{"compound": "sulvanite Cu3NbTe4", "space_group": "P-43m, no. 215", "method": "hybrid DFT (HSE06)", "computed band gap [eV]": 1.51}